DFT results

crystal  space group  functional  result
Tb₈P₂S₇  P3̄1m, trigonal  r2SCAN  crystal density 6.63 g/cm3; decomposition energy (negative if stable) 2 meV atom⁻¹; density of states at the Fermi energy 0.28 per eV per atom
SrHg₂Bi₂  I4₁/amd, tetragonal  r2SCAN  crystal density 8.12 g/cm3; decomposition energy (negative if stable) 83 meV atom⁻¹; cohesive energy 1.80 eV atom⁻¹